rev-vdW-DF2 run on CH2OH adsorbed on Ru(0001) precovered with 1.9 (MeCp) per nm², 1.59 nm² cell finished: shortest bond from adsorbate C to surface Ru = 2.13 Å, shortest bond from adsorbate O to surface Ru = 2.25 Å, C-H bond length within the adsorbate = 1.10 Å, C-O bond length within the adsorbate = 1.49 Å, O-H bond length within the adsorbate = 0.98 Å